Calculated properties

We ran HSE on Tl2GeSe3 (P-1) (+0.75% biaxial strain in the (001) plane) (remark: doubtful) and found that its mean electron effective mass is 0.43 electron masses. We ran r²SCAN+rVV10 on α-plumbous oxide (+6.75% [100]/[001] shear strain) and found that its mean electron effective mass is 0.34 electron masses. When high-temperature barium metasilicate (-3.6% (100) biaxial strain) is calculated with GGA-PBEsol, the mean electron effective mass is 0.42 electron masses. When GeClBr (C2/m, #12) is calculated with rev-vdW-DF2, the mean electron effective mass is 0.44 electron masses. When Cd3Hg2Zn3S8 (cadmium mercury zinc sulfide) (P3m1, #156) is calculated with r²SCAN, the mean electron effective mass is 0.14 electron masses. We ran GGA-PBEsol on BaPbMnO4 (barium lead manganese oxide) (I4mm, #107) (remark: doubtful: it relaxed to a cell whose proportions differ from the given one's by over 8%) and found that its mean electron effective mass is 0.43 electron masses. We ran HLE16 on C9H5N (P-1, #2) (+0.75% (001) biaxial strain) (remark: doubtful) and found that its mean electron effective mass is 3.60 electron masses. When Cd3Hg5O8 (cadmium mercury oxide) (P1, #1) (P = 2 GPa) is calculated with r²SCAN+D3(BJ), the mean electron effective mass is 1.30 electron masses. When Li7BiO6 (lithium bismuth oxide) (R3, #146) is calculated with r²SCAN, the mean electron effective mass is 0.81 electron masses. When SrFeSb2O6 (R3, #146) is calculated with AK13, the mean electron effective mass is 1.08 electron masses. When C7H7NO3Te (P-1, #2) is calculated with r²SCAN+D3(BJ), the mean electron effective mass is 2.97 electron masses. We ran SCAN+rVV10 on Cs5AuO2Te (P4/mmm) (-1.5% uniaxial strain along [001]) and found that its mean electron effective mass is 0.97 electron masses.